Simulation summary

| formula | space group | system | theory | (+2/+1) charge transition level above the VBM [eV] | (+2/+1) charge transition level below the CBM [eV] | (+1/0) charge transition level above the VBM [eV] | (+1/0) charge transition level below the CBM [eV] |
|---|---|---|---|---|---|---|---|
| tetragonal Zn2SnSiP4 | I-4, No. 82 | tin-on-zinc antisite defect, 2a (0, 0, 0) | r2SCAN with HSE06 band edges | 1.45 | 0.50 | 1.59 | 0.35 |